With PBEsol, we obtain for Al5Ta3 in P4/mmm, tetragonal a bulk modulus of 149 GPa.